Calculated properties

At the r²SCAN+rVV10 level, Cs2PuBr4F2 [C2/m] shows an effective mass of electrons of 27.00 m₀.
At the r²SCAN+U level, Mg6MnVO8 [P4/mmm] shows an effective mass of electrons of 0.37 m₀.
According to r²SCAN+rVV10, C16H18N2O9 [P1, no. 1] has an effective mass of electrons of 6.20 m₀.
At the r²SCAN level, AlBiNi2Zr2 [I-42d, no. 122] shows an effective mass of electrons of 0.67 m₀.
According to r²SCAN+rVV10, AlSe3Y [Pm, no. 6] has an effective mass of electrons of 0.56 m₀.
At the r²SCAN+U level, Sr3NiGe2O8 [P-3m1] shows an effective mass of electrons of 5.60 m₀.
At the r²SCAN+rVV10 level, K3CuP2S7 [P21/c] shows an effective mass of electrons of 1.90 m₀.
According to r²SCAN+rVV10, Cl8LaNaPb2 [P2/m, no. 10] has an effective mass of electrons of 1.40 m₀.
At the r²SCAN+rVV10 level, Cl6Cs2KSm [Fm-3m, no. 225] shows an effective mass of electrons of 1.50 m₀.
According to r²SCAN, RbSiH3 [P21/m] has an effective mass of electrons of 0.71 m₀.
According to r²SCAN+rVV10, C17H15ClO2S [P-1, no. 2] has an effective mass of electrons of 3.10 m₀.
According to r²SCAN, BaGaNdO7Zn3 [P6_3mc, no. 186] has an effective mass of electrons of 0.34 m₀.
At the r²SCAN level, Cu2MnS2Se2Sn [C2, no. 5] shows an effective mass of electrons of 0.18 m₀.
At the r²SCAN level, KGe2N3 [Cmc21] shows an effective mass of electrons of 0.26 m₀.
According to r²SCAN+U+rVV10, Al2VCl8 [C2/c] has an effective mass of electrons of 14.00 m₀.
According to r²SCAN+rVV10, C13H7Cl2FO2 [P2_1, no. 4] has an effective mass of electrons of 5.50 m₀.
At the r²SCAN+U level, Nb3O6Ti [R-3, no. 148] shows an effective mass of electrons of 3.60 m₀.
According to r²SCAN+rVV10, AgInSe3Zr [P2_1/m, no. 11] has an effective mass of electrons of 1.50 m₀.
According to r²SCAN+rVV10, Sr(NH3)2Br2 [C2/m] has an effective mass of electrons of 0.42 m₀.
According to r²SCAN+U, F6NbTi [I4/mmm, no. 139] has an effective mass of electrons of 5.00 m₀.
At the r²SCAN+rVV10 level, Cl3CsHg [P3_2, no. 145] shows an effective mass of electrons of 0.46 m₀.
According to r²SCAN, CaMg3Ta2N6 [C2/m] has an effective mass of electrons of 0.41 m₀.
At the r²SCAN+U level, CrCuFeO4 [P4_122, no. 91] shows an effective mass of electrons of 4.50 m₀.
According to r²SCAN+rVV10, K3Se6Tb2Tm [C2/m, no. 12] has an effective mass of electrons of 0.52 m₀.